With r²SCAN, we obtain for VGa in #63 (+1.5% biaxial strain in the (001) plane) a cell length a of 2.733 Å, a lattice parameter b of 10.19 Å, a c of 4.053 Å, a density ρ of 7.097 g/cc, a mean nearest-neighbour (NN) spacing of 2.539 Å and a shortest bond length from V to its first coordination sphere of 2.554 Å.

With r²SCAN, we obtain for Ti₂Ru₃Ga in #123 a cell length a of 3.060 Å, a c of 9.028 Å, a density ρ of 9.205 g/cc and a mean nearest-neighbour (NN) spacing of 2.625 Å.

With HSE06+D3, we obtain for osmium tetroxide in #121 (at 2 GPa) a cell length a of 4.368 Å, a c of 7.937 Å, a density ρ of 5.576 g/cc, a mean nearest-neighbour (NN) spacing of 1.700 Å, a shortest bond length from O to its first coordination sphere of 1.700 Å and a distance from O to its farthest first-shell neighbor of 1.700 Å. When OsO4 (C2/c) at ambient pressure is measured, the density is 4.91 g/cm³ (295 K).

Calculations on Ra2LaOsO6 in Fm-3m with HSE (remark: not the ground state) yield a cell length a of 8.646 Å, a density ρ of 9.015 g/cc and a mean nearest-neighbour (NN) spacing of 2.223 Å.

With r²SCAN, we obtain for In₂GaAs₂Sb in #156 (+1.6% uniaxial strain along [0001]) a cell length a of 4.308 Å, a c of 10.82 Å, a density ρ of 5.450 g/cc, a mean nearest-neighbour (NN) spacing of 2.603 Å, a shortest bond length from Ga to its first coordination sphere of 2.479 Å and a distance from Ga to its farthest first-shell neighbor of 2.593 Å.

With GGA-PBEsol, we obtain for TiGeO₄ in #119 (-2.4% biaxial strain in the (001) plane) a cell length a of 3.613 Å, a c of 9.976 Å, a density ρ of 4.706 g/cc, a mean nearest-neighbour (NN) spacing of 1.878 Å, a shortest bond length from Ti to its first coordination sphere of 1.893 Å and a distance from Ti to its farthest first-shell neighbor of 2.036 Å.

Calculations on NaHClBr in #8 (+0.75% biaxial strain in the (100) plane) with r²SCAN yield a cell length a of 7.550 Å, a lattice parameter b of 4.427 Å, a c of 6.727 Å, a density ρ of 2.249 g/cc and a mean nearest-neighbour (NN) spacing of 1.904 Å.

Calculations on MgZnO₂ in #31 (-0.8% biaxial strain in the (001) plane) with r²SCAN yield a cell length a of 3.235 Å, a lattice parameter b of 5.436 Å, a c of 5.586 Å, a density ρ of 4.114 g/cc, a mean nearest-neighbour (NN) spacing of 1.942 Å and a shortest bond length from Mg to its first coordination sphere of 1.940 Å.